ordered AgInTe1.5S0.5 (C2, monoclinic) by r²SCAN → incompressibility 44 GPa
Ca5As3O12Cl (P63, hexagonal) by r²SCAN → ε∞ (r2SCAN) 2.99
CaLaMgTaO6 (Pc) by HSE06 → calculated lowest direct bandgap 5.91 eV, calculated Eg^SOC 5.84 eV
W7FeY16O48 (P1, triclinic) by r²SCAN → modulus of rigidity (G) 66 GPa, Young's modulus 171 GPa
ordered In0.2Al0.8Sb (I-4, tetragonal) by r²SCAN → magnetic moment per atom 0.00 Bohr magnetons per atom
Zr2HfN (Cmc21, orthorhombic) by r²SCAN → r2SCAN square-wire resistivity ρ (w = 8 nm, T = 300 K) 49.4 μΩ cm
chalcopyrite lithium indium ditelluride, neutral In-site vacancy (VIn) by r²SCAN → change in net spin moment caused by a single vacancy 1 μB
Hf4PdC3 (R-3m) by r²SCAN → magnetic moment per atom 0.00 Bohr magnetons per atom
Ni3Li2Sb2 (R3m, rhombohedral) by r²SCAN+rVV10 → modulus of rigidity (G) 43 GPa, Young's modulus 113 GPa
ZnCo2Zr2 (P4/mbm, tetragonal) by r²SCAN → modulus of rigidity (G) 54 GPa, Young's modulus 142 GPa
ThMnAl (Imma), (121) surface by PET-MAD → machine learning force field (MLFF) energy of nondissociative CH4 adsorption at MLFF-relaxed geometries -0.32 eV
Sc6BiSe3(10-3) surface (P21/m, monoclinic) by r²SCAN → WF 3.17 eV
Bi3CdZr5(0001) surface (P63/mcm, hexagonal) by r²SCAN → specific surface energy 1.27 J/m^2
Zr3GeO8 (I-42m, tetragonal) by PBEsol → ρ 6.04 g cm⁻³, ΔE vs. competing phases 2 meV per atom
ZrLa2O5 (Pnma, orthorhombic) by TASK → calculated Eg^dir − Eg (TASK) 0.00 eV
In3Zr5Si (P63/mcm, hexagonal) by r²SCAN+rVV10 → formation energy -0.56 eV per atom